Computed values

Compound, Symmetry, Case, Theory, net magnetization [μB/atom]
YMoSe3, P3m1, +0.75% uniaxial strain along [11-20], DFT (LDA), 0.0